First-principles data

crystal & symmetry & functional & lowest optical phonon at the zone centre (negative if imaginary) [cm⁻¹] \\
\hline
K$_4$HF$_3$ & Pm-3m & PET-MAD-S 1.6 (machine-learned potential) & 95.01 \\